DFT results

- rutile MgF₂ in P4₂/mnm, (001) plane strained biaxially by +1.6%: DFT-PBE relative change in the (001) interplanar spacing -0.917 %